transition-state theory on ωB97M-V//r2SCAN+rVV10 run on methylated amorphous SiO2 (a model of SiOCH), with 2.8 Si-CH3 and 1.4 OH per nm², reaction O-H* + WF6 → O-WF5* + HF, 1.45 nm² cell, gas at 10 Pa (remark: r2SCAN+rVV10 missed its lab check on sticking probabilities; one patch of a glass that a learned potential made; the slab may have a lower form) finished: log10(r_net / s⁻¹) per site at 150 °C, competing reactions neglected = -5.8, log10(r_net / s⁻¹) per site at 250 °C, competing reactions neglected = -4.8, log10(r_net / s⁻¹) per site at 350 °C, competing reactions neglected = -4.1, log10(r_net / s⁻¹) per site at 450 °C, competing reactions neglected = -3.5